Simulation summary

When vanadium substituting for W (next to 6 S) in ordered W<sub>0.5</sub>Mo<sub>0.5</sub>SSe (No. 187) (substituted fraction x = 1/6) is calculated with SevenNet-l3i5 (machine-learned potential) (remark: doubtful: it includes the strain energy of another functional's geometry), the substitution energy is -0.17 eV.